DFT results

Within DFT-r2SCAN, the Y/InAlP2(001) interface is found to have an interface energy of -2.97 J/m².
the ZrSi2/Si(110) interface was studied in DFT-r2SCAN, where its interface energy equals 1.32 J/m².
Be on Si(111) was studied in DFT-r2SCAN, where its interface energy equals 1.28 J/m².
PtSi on CdS(10-10) was studied in DFT-r2SCAN, where its interface energy equals 0.852 J/m².
Within DFT-r2SCAN, the ZrN/GaSb(110) interface is found to have an interface energy of 1.12 J/m².
Zn on AlP(001) was studied in DFT-r2SCAN, where its interface energy equals 0.603 J/m².
the Os/SiGe(001) interface was studied in DFT-r2SCAN, where its interface energy equals 1.51 J/m².
Within DFT-r2SCAN, the Li/InGaAs2(110) interface is found to have an interface energy of -3.18 J/m².
Within DFT-r2SCAN, LaSi2 on GaAs(110) is found to have an interface energy of 0.104 J/m².
the TiSi/AlGaAs2(110) interface was studied in DFT-r2SCAN, where its interface energy equals 1.15 J/m².
the HfSi/BAs(110) interface was studied in DFT-r2SCAN, where its interface energy equals 1.11 J/m².
Within DFT-r2SCAN, the W/CdZnTe2(001) interface is found to have an interface energy of 2.09 J/m².
Ca5Ge3 on SiGe(001) was studied in DFT-r2SCAN, where its interface energy equals 0.158 J/m².
Within DFT-r2SCAN, the RhGe/Ge(001) interface is found to have an interface energy of 1.06 J/m².
Within DFT-r2SCAN, the TiSi2/AlGaAs2(110) interface is found to have an interface energy of 1.20 J/m².
Within DFT-r2SCAN, the Sr/Ge(110) interface is found to have an interface energy of -1.42 J/m².